Q: What does HSE06 hybrid DFT give for CdNaRbTe2 (Cmc21)?
A: The computed least direct gap is 2.11 eV.